Simulation summary

compound & case & functional & remark & result \\
\hline
(2×1)-reconstructed Si$_{0.5}$Ge$_{0.5}$(100) with each dimer atom capped by one Cl & reaction Cl* + SiH2Cl2 → H* + SiHCl3, 1.22 nm² cell & rev-vdW-DF2//r2SCAN+rVV10 & r2SCAN+rVV10 missed its lab check on barriers; one random arrangement of the alloy & activation barrier (from the adsorbed state) 1.27 eV; transition-state energy (relative to the separated reactants) 1.04 eV \\
methylated a-SiO$_{2}$ representing SiOCH, with surface densities of 2.8 nm⁻² for Si-CH$_{3}$ and 1.4 nm⁻² for OH & reaction OH* + benzotriazole → C6H4N3* + H2O, 1.45 nm² cell & ωB97M-V//r2SCAN+rVV10 & r2SCAN+rVV10 missed its lab check on barriers; one patch of a glass that a learned potential made; the slab may have a lower form & activation barrier (from the adsorbed state) 1.50 eV; transition-state energy (relative to the separated reactants) 0.56 eV \\
clean W(110) & reaction Mo(PhEt)2 → C16H19Mo* + H* (by C-H scission; Mo(PhEt)2 = bis(ethylbenzene)molybdenum) at a full inhibitor layer of 3-hexyne (bound by hexyne → C6H9* + ½ H2; 3.4 per nm²), 1.48 nm² cell & r2SCAN+rVV10 & not checked against measurements & activation barrier (from the adsorbed state) 2.05 eV \\
amorphous TiO$_{2}$ with 4.1×10¹⁴ OH/cm² & reaction O-H* + Mo(NtBu)2(NMe2)2 → O-Mo(NtBu)(NHtBu)(NMe2)2* (Mo(NtBu)2(NMe2)2 = bis(tert-butylimido)bis(dimethylamido)molybdenum), 1.46 nm² cell & rev-vdW-DF2//r2SCAN+rVV10 & r2SCAN+rVV10 missed its lab check on barriers; one patch of a glass that a learned potential made & activation barrier (from the adsorbed state) 0.24 eV; transition-state energy (relative to the separated reactants) -1.17 eV \\
H-terminated Si(001)-(2×1) with rebonded SB steps & reaction GeH2(g) + H* → GeH3* (insertion in a surface bond) at a surface Si atom that is rebonded to a step, 4.73 nm² cell & HSE06-D3(BJ)//r2SCAN+rVV10 & not checked against measurements & activation barrier (from the adsorbed state) 0.30 eV; transition-state energy (relative to the separated reactants) -0.81 eV; reverse barrier 1.50 eV \\
hydroxylated β-Ga$_{2}$O$_{3}$ substrate, (010) face, OH site density 5.8 nm^-2 (terminal) and 5.8 nm^-2 (bridging) & reaction O-H* + InCp → O-In* + CpH (first ligand exchange), 1.37 nm² cell & ωB97M-V//r2SCAN+rVV10 & r2SCAN+rVV10 missed its lab check on barriers & activation barrier (from the adsorbed state) 0.91 eV; transition-state energy (relative to the separated reactants) 0.17 eV; reverse barrier (from the adsorbed products) 1.15 eV; overall barrier (largest rise from any state to a later one, desorption included) 0.91 eV \\
bare Mo(110) & reaction MoO2Cl2 → MoOCl2* + O* at a full inhibitor layer of butylphosphonic acid (bound by BuPO3H2 → PC4H10O3* + ½ H2; 5.9 per nm²), 1.54 nm² cell & rev-vdW-DF2//r2SCAN+rVV10 & not checked against measurements; a structure isn't fully relaxed; from a constrained structure, not a true saddle; its electronic state is in doubt; the adsorbed precursor is ionized, so this holds only at about one per cell; the inhibitors move aside, over an unknown barrier & activation barrier (from the adsorbed state) 5.47 eV \\
clean Cu(100) & reaction BuSH → SH* + C4H9* (BuSH = butanethiol), 1.01 nm² cell & r2SCAN+rVV10 & this method missed its lab check on barriers & activation barrier (from the adsorbed state) 0.86 eV; transition-state energy (relative to the separated reactants) -0.39 eV \\
amorphous Al$_{2}$O$_{3}$ film surface carrying 7.2 fluorine atoms per nm² & ligand transfer F* + BCl3 → Cl* + BFCl2, which hands Cl to a top Al atom (originally bonded to 2 O and 2 F), 1.11 nm² cell & rev-vdW-DF2//r2SCAN+rVV10 & r2SCAN+rVV10 missed its lab check on barriers; a barrierless path may exist; a lower path may exist; one patch of a glass that a learned potential made; the surface is metastable, as it has a lower form & activation barrier (from the adsorbed state) 0.24 eV; transition-state energy (relative to the separated reactants) -0.17 eV; reverse barrier (from the adsorbed products) 0.54 eV; overall barrier (largest rise from any state to a later one, desorption included) 0.40 eV \\
adsorbate-free AlN(11$\bar{2}$0) & reaction Be (adatom) + Al (top layer) → Be (top layer) + Al (adatom) (an adatom's exchange into the top layer), 1.07 nm² cell & ωB97M-V//r2SCAN+rVV10 & not checked against measurements & activation barrier 1.21 eV; reverse barrier 1.83 eV \\
otherwise unpassivated GaN(11$\bar{2}$0) surface & reaction CH3* → CH2* + H* (decomposition of an adsorbed fragment; the group's H moves to a surface N atom that is three or more bonds from its site, and its C atom bonds to a surface Ga atom that is two bonds from its site) at two bonded surface atoms (Ga-CH3 and N-H), 1.14 nm² cell & HSE06-D3(BJ)//r2SCAN+rVV10 & r2SCAN+rVV10 missed its lab check on barriers; a structure isn't fully relaxed & activation barrier 2.29 eV; reverse barrier 0.68 eV \\
clean TiN(100) & reaction MoCl5 → MoCl4* + Cl* at a full inhibitor layer of acetic acid (bound by AcOH → C2H3O2* + ½ H2; 5.6 per nm²), 1.78 nm² cell & r2SCAN+rVV10 & not checked against measurements; from a constrained structure, not a true saddle; the adsorbed precursor is ionized, so this holds only at about one per cell & activation barrier (from the adsorbed state) 2.31 eV \\
amorphous HfO$_{2}$ with 6.7×10¹⁴ OH/cm² & reaction C4H4N* + H2O → pyrrole + OH* at a full inhibitor layer of pyrrole (bound by pyrrole + OH* → C4H4N* + H2O; 3.3 per nm²), 1.19 nm² cell & ωB97M-V//r2SCAN+rVV10 & r2SCAN+rVV10 missed its lab check on layers' densities and losses; a higher saddle may lie on the way; one patch of a glass that a learned potential made & activation barrier (from the adsorbed state) 0.85 eV; transition-state energy (relative to the separated reactants) -0.25 eV \\
4H-SiC(000$\bar{1}$) that is otherwise covered with H & reaction Cl* + H* → HCl(g) (recombinative desorption) at two neighbouring top atoms (C-Cl and C-H), 0.98 nm² cell & HSE06-D3(BJ)//r2SCAN+rVV10 & r2SCAN+rVV10 missed its lab check on barriers; its electronic state is in doubt; the saddle may be that of another motion & activation barrier 3.51 eV; reverse barrier (from an intermediate) 0.02 eV \\
(110)-oriented germanium in which every top surface atom carries one H atom & etch step (*Ge)(*GeH)2GeH + H2O(g) + NH3(g) → (*Ge)(*GeH)2Ge(OH) + H2(g) + NH3(g) (H2O replacing H, with NH3 as the proton's relay), 1.36 nm² cell & r2SCAN+rVV10 & this method missed its lab check on barriers & activation barrier (from the adsorbed state) 1.46 eV; transition-state energy (relative to the separated reactants) 0.86 eV; reverse barrier (from the adsorbed products) 1.21 eV \\
(0001) surface of β-Si$_{3}$N$_{4}$ terminated by OH (6.0 nm⁻²) and NH (6.0 nm⁻²) & etch step (*N)2(*NH)Si(OH) + HCl(g) → (*N)2(*NH)SiCl + H2O(g) (HCl replacing OH), 1.50 nm² cell & r2SCAN+rVV10 & this method missed its lab check on barriers; a lower path may exist; the surface is metastable, as it has a lower form & activation barrier (from the adsorbed state) 1.87 eV; transition-state energy (relative to the separated reactants) 1.50 eV; reverse barrier (from the adsorbed products) 1.66 eV \\
hydroxylated monoclinic ZrO$_{2}$($\bar{1}$11) surface bearing 4.5 bridging OH/nm² & etch step *Zr + *OH + HCl(g) → *Zr-Cl + H2O(g) (HCl turning OH into H2O), 1.33 nm² cell & r2SCAN+rVV10 & not checked against measurements; no saddle was found & activation barrier (from the start of the path) 0.00 eV; overall barrier (largest rise from any state to a later one, desorption included) 1.27 eV \\
a-MoO$_{3}$ surface (4.1 OH nm⁻²) representing the native oxide of molybdenum & reaction O-H* + MoOF4 → O-MoOF3* + HF, 1.46 nm² cell & optB88-vdW//r2SCAN+rVV10 & r2SCAN+rVV10 missed its lab check on barriers; a lower path may exist; from a constrained structure, not a true saddle; one patch of a glass that a learned potential made & activation barrier (from the adsorbed state) 0.61 eV; transition-state energy (relative to the separated reactants) -0.40 eV \\
a-Ta$_{2}$O$_{5}$ surface, OH coverage 4.7 nm⁻² & reaction O-H* + ZrCp(NMe2)3 → O-Zr(C5H5)(NMe2)2* + HNMe2 (first ligand exchange), 1.27 nm² cell & r2SCAN+rVV10 & this method missed its lab check on barriers; no saddle was found; one patch of a glass that a learned potential made; the barrier from the intact adsorbed state is unknown & activation barrier (from the start of the path) 0.00 eV; overall barrier (largest rise from any state to a later one, desorption included) 1.01 eV \\
Ru(0001) with 4.0×10¹⁴ F/cm² on its terrace & etch step *RuO3 + *F → RuO3F(g) (the Ru is an adatom, and takes F from the terrace), 1.01 nm² cell & rev-vdW-DF2//r2SCAN+rVV10 & not checked against measurements; a higher saddle may lie on the way; a lower path may exist; other bonds change too; the path was followed in a higher electronic state & activation barrier 0.46 eV \\
five-coordinate site of α-AlF$_{3}$(01$\bar{1}$2) & ligand transfer F* + Al(CH3)3 → CH3* + AlF(CH3)2, which hands CH3 to a top Al atom (originally bonded to 5 F), 1.92 nm² cell & rev-vdW-DF2//r2SCAN+rVV10 & r2SCAN+rVV10 missed its lab check on barriers; a lower path may exist; no saddle was found & activation barrier (from the adsorbed state) 2.26 eV \\
AlN(0001), with NH2 on three in four of the top Al atoms and NH3 on the rest, carrying the product of N-H* + Mo(NtBu)2(NMe2)2 → N-Mo(NtBu)2(NMe2)* + HNMe2 & reaction Mo(NtBu)2(NMe2)* + H2 → MoH(NtBu)(NHtBu)(NMe2)*, 1.00 nm² cell & rev-vdW-DF2//r2SCAN+rVV10 & not checked against measurements; the polar slab has an unscreened field; the precursor's own reaction is doubtful & activation barrier (from the adsorbed state) 1.79 eV; transition-state energy (relative to the separated reactants) 1.70 eV; reaction energy (from the separated reactants to the adsorbed products) 0.67 eV \\